| formula | space group | functional | bulk modulus [GPa] |
|---|---|---|---|
| Sr2CrWO8 | I-4 | DFT-r2SCAN | 76 |
| Ga3Sb17 | Cm | r2SCAN+rVV10 | 44 |